Li6SbAs (R-3m), (10-10) surface, 6.5 Å film
functional: r2SCAN meta-GGA
electron affinity: 2.59 eV